Calculated properties

r²SCAN+rVV10 gives N₂H₄ at bare θ-TaN(0001) with Ta termination (not dissociated, surface concentration 1.12E14 cm-2) (remark: the surface is metastable, as it has a lower form; at best metastable, as a reacted form is lower in r2SCAN+rVV10) a shortest bond from adsorbate N to surface Ta of 2.30 Å, a largest Δr(N–N) upon adsorption of 0.034 Å and a largest N-H bond length change upon adsorption of 0.010 Å.